## gaseous AlH3(py)⁺, doublet, cation of: trihydrido(pyridine)aluminium
ωB97X-D3(BJ) results
widest H–Al–N angle: 114 °